Simulation summary

We ran PET-OMAD-S (machine-learned potential) on Hf2In2N (R-3m) (at 12 GPa) (remark: without LO-TO splitting) and found that its highest phonon wavenumber at q = 0 (without LO–TO splitting) is 570 cm⁻¹.
When B2 PdAl is calculated with HSE06, the calculated band gap E_g is 0.00 eV.
We ran MACE-MPA-0 (machine-learned potential) on MgCdZn5O7 (R3m, No. 160) and found that its c44 is 29.28 GPa, its Poisson's ratio (Hill) is 0.359, its polycrystalline longitudinal sound velocity is 5.624 km s⁻¹, its polycrystalline transverse sound velocity is 2.639 km s⁻¹ and its Debye temperature (elastic) is 376.4 K.
We ran PBE0+SOC on In2PSb (I-42d, No. 122) and found that its calculated band gap E_g is 1.20 eV.
We ran PET-MAD-S 1.6 (machine-learned potential) on MoTi3CN (Amm2, No. 38) and found that its compression modulus is 218 GPa.
We ran SOGGA11-X on TiSnS4 (I-4) and found that its calculated smallest direct gap is 4.151 eV.
We ran PET-OMAD-S (machine-learned potential) on SrAgSi3 (I4mm) and found that its E_f is -0.27 eV per atom.
We ran PET-MAD-S 1.6 (machine-learned potential) on Ca3SiF2 (Cmcm, No. 63) and found that its compression modulus is 46 GPa.
We ran PBEsol on MgZrNi2 (Fm-3m) (+0.75% shear strain between [001] and [110]) and found that its DOS near E_F (about ±0.2 eV) is 0.707 states/eV per atom, its mean carrier speed at the Fermi energy is 4.582 10⁵ m/s, its total energy per atom referenced to zero strain is 0.190 meV per atom and its shear stress τ is 0.528 GPa.
When W2IrPt (Pmm2, No. 25) is calculated with r2SCAN, the EPC constant λ is 0.323 and the 300 K electron mean free path is 8.780 nm.
When W3V (Cmmm, No. 65) is calculated with SevenNet-l3i5 (machine-learned potential), the E_f is -0.07 eV per atom.
When MgAlGaSnAs4 (I-4) (at 1 GPa) is calculated with r2SCAN (remark: without LO-TO splitting), the highest phonon wavenumber at q = 0 (without LO–TO splitting) is 341 cm⁻¹.
We ran r2SCAN on CrNi5 (P-62m, No. 189) and found that its calculated band gap E_g is 0.00 eV.
When Co3NiMn4 (Im-3m, No. 229) is calculated with PBEsol, the cell volume per atom is 11.3 Å³ per atom.
When SrAu2AgZn2 (C2/m, No. 12) is calculated with r2SCAN, the DOS near E_F (about ±0.4 eV) is 0.348 states/eV per atom.
When CaBiS3 (C2/m, No. 12) is calculated with HSE06, the softest optical mode frequency at q = 0 (negative if unstable) is -50.46 cm⁻¹.
When TiVSi (P4/nmm) (+2% uniaxial strain along [100], other dimensions held) is calculated with r2SCAN, the softest optical mode frequency at q = 0 (negative if unstable) is 161.5 cm⁻¹.
When hafnium monosilicide (F-43m, No. 216) is calculated with PBEsol, the energy relative to the Cmcm phase is 1496 meV per atom.
When Y2GaSi2 (P4/mbm, No. 127) is calculated with r²SCAN+SOC (remark: doubtful: the k-mesh, or the interpolation on it, may be too coarse), the DOS near E_F (about ±0.2 eV) is 0.364 states/eV per atom.
We ran PBEsol on Y3PdZn3Si2 (P-62m, No. 189) and found that its compression modulus is 95 GPa.
When CsRb2MgBr5 (Immm, No. 71) (+1.5% biaxial strain in the (100) plane) is calculated with r2SCAN (remark: without LO-TO splitting), the highest phonon wavenumber at q = 0 (without LO–TO splitting) is 242 cm⁻¹.
When RbK3Zn2As2H2 (Pm, No. 6) is calculated with r2SCAN, the total (electronic + ionic) dielectric constant is 9.2.
We ran r2SCAN on Ca2BeSbBi (Cmc21, No. 36) and found that its density is 5.093 g/cm3, its mean nearest-neighbour (NN) spacing is 2.837 angstrom, its unit-cell parameter a is 4.485 angstrom, its lattice parameter b is 16.89 angstrom, its lattice parameter c is 7.228 angstrom and its average Be-site bond length (4 nearest neighbors) is 2.678 angstrom.
We ran HSE06 on ZrGa7 (Fm-3m, No. 225) and found that its softest optical mode frequency at q = 0 (negative if unstable) is -34.67 cm⁻¹.